Au$_3$Ge$_2$ (1 0 0) in P$\bar{1}$, slab thickness = 14.7 Å by r2SCAN -> density of electronic states g(E) within roughly 0.2 eV on either side of the Fermi level 0.346 states/eV per atom
Rh$_2$LaB$_2$N (1 0 0) in I4/mmm, slab thickness = 7.7 Å by MS0 (remark: doubtful) -> density of electronic states g(E) within roughly 0.2 eV on either side of the Fermi level 0.313 states/eV per atom
NiPd$_5$ (1 0 1) in P4/mmm, slab thickness = 10.6 Å by PBEsol -> density of electronic states g(E) within roughly 0.2 eV on either side of the Fermi level 1.796 states/eV per atom, spin polarization near the Fermi level -40.66 %, largest local spin magnetic moment μ$_{spin}$ 0.981 Bohr magnetons
CaZnGa3 in I-4m2 by HSE06 -> density of electronic states g(E) within roughly 0.2 eV on either side of the Fermi level 0.171 states/eV per atom
Pt$_2$Ta (1 1 0) in I4/mmm, slab thickness = 9.5 Å by HSE06 -> density of electronic states g(E) within roughly 0.2 eV on either side of the Fermi level 0.424 states/eV per atom
PdHg in P213, (001) surface, 10.4 Å film by r2SCAN -> density of electronic states g(E) within roughly 0.2 eV on either side of the Fermi level 0.287 states/eV per atom
IrCaP in I4$_1$md by vdW-DF2 -> density of electronic states g(E) within roughly 0.2 eV on either side of the Fermi level 0.421 states/eV per atom
Zn$_2$LaSrSi$_2$ in P$\bar{3}$m1 by PBEsol -> density of electronic states g(E) within roughly 0.2 eV on either side of the Fermi level 0.425 states/eV per atom, arithmetic mean of the Voigt and Reuss shear moduli 48.75 GPa, aggregate Young's modulus Y (VRH) 117.7 GPa, C11 156.9 GPa, C12 31.30 GPa, C13 36.90 GPa
Zn$_5$Zr$_2$Sc (1 0 0) in I4/mmm, slab thickness = 11.1 Å by HISS -> density of electronic states g(E) within roughly 0.2 eV on either side of the Fermi level 0.522 states/eV per atom
Sn$_2$Ta (0001) in P6$_2$22, slab thickness = 4.9 Å by r2SCAN+SOC -> density of electronic states g(E) within roughly 0.2 eV on either side of the Fermi level 0.740 states/eV per atom
AuCo$_2$Hf$_2$ (1 0 0) in P4/mbm, slab thickness = 6.9 Å by LDA (remark: doubtful) -> density of electronic states g(E) within roughly 0.2 eV on either side of the Fermi level 0.831 states/eV per atom
Ti3Se4 in C2/m, (010) surface, 5.2 Å film by PBEsol -> density of electronic states g(E) within roughly 0.2 eV on either side of the Fermi level 0.786 states/eV per atom
Pt$_2$Fe, (10$\bar{1}$0) surface slab, approx. thickness 13 Å, Mn instead of the outermost Fe by HSE06 -> density of electronic states g(E) within roughly 0.2 eV on either side of the Fermi level 0.404 states/eV per atom, spin polarization near the Fermi level -41.84 %, largest local spin magnetic moment μ$_{spin}$ 4.378 Bohr magnetons
Ga$_3$Zn$_6$Sr$_2$ (10$\bar{1}$0) in P$\bar{6}$2m, slab thickness = 13.3 Å by HSE06 -> density of electronic states g(E) within roughly 0.2 eV on either side of the Fermi level 0.351 states/eV per atom
Si3C2Ge in Cm, (010) surface, 9.3 Å film by vdW-DF3-opt2 -> density of electronic states g(E) within roughly 0.2 eV on either side of the Fermi level 0.240 states/eV per atom
InCuTiMg, (110) surface slab, approx. thickness 11 Å, Ga instead of the outermost In by PBEsol -> density of electronic states g(E) within roughly 0.2 eV on either side of the Fermi level 0.771 states/eV per atom, spin polarization near the Fermi level 8.23 %, largest local spin magnetic moment μ$_{spin}$ 0.525 Bohr magnetons